First-principles data

HSE06@PBE predicts that InGaAlAs3 (P3m1) (on the lattice of InGaAlP3) has a computed E_gap of 1.3 eV.
B3PW91 predicts that HfSSe (P3m1) (-1% biaxial strain in the (0001) plane) has a computed E_gap of 1.6 eV.
r2SCAN+SOC predicts that Sc3HfCu8 (R3m, #160) has a computed E_gap of 0.0 eV.
HSE predicts that a freestanding sheet of MnBi2Se4 has a computed E_gap of 1.4 eV.